PBEsol gives MgPb2S2Se (space group P-3m1) (+1% equibiaxial strain in (0001)) a lattice constant a of 4.074 Å, a c-axis length of 10.00 Å, a mass density of 6.719 g/cm3, a nearest-neighbor distance averaged over all atoms of 2.840 Å, a shortest center-to-vertex distance in the Pb coordination polyhedron of 2.958 Å and a maximum first-shell Pb–neighbour separation r_max of 3.004 Å. PBE+D3(BJ) gives Zn3Cu3OS5 (space group P3m1) a lattice constant a of 3.718 Å, a c-axis length of 17.45 Å, a mass density of 4.473 g/cm3, a nearest-neighbor distance averaged over all atoms of 2.141 Å, a shortest center-to-vertex distance in the S coordination polyhedron of 1.655 Å and a maximum first-shell S–neighbour separation r_max of 2.365 Å. r2SCAN gives ZrHfCN (space group R3m) a lattice constant a of 3.260 Å, a c-axis length of 16.01 Å, a mass density of 9.996 g/cm3 and a nearest-neighbor distance averaged over all atoms of 2.293 Å. PBE predicts that ordered ScAl0.5Ga0.5O3 (space group Cm) (+1.2% equibiaxial strain in (010)) has a lattice constant a of 12.10 Å, a unit-cell parameter b of 3.071 Å, a c-axis length of 6.485 Å, a mass density of 4.070 g/cm3, a nearest-neighbor distance averaged over all atoms of 1.950 Å and a shortest center-to-vertex distance in the Ga coordination polyhedron of 1.867 Å.